LiIrSn4 in I4/mcm
functional: r²SCAN
states at the Fermi level: 0.20 per eV per atom

Ti2Ni2Sn in P4/mbm
functional: r²SCAN
states at the Fermi level: 0.55 per eV per atom

Pd15GaBi4 in P4/mmm
functional: r²SCAN
states at the Fermi level: 0.61 per eV per atom

cubic ZrNiPtZn in F-43m
functional: r²SCAN
states at the Fermi level: 0.40 per eV per atom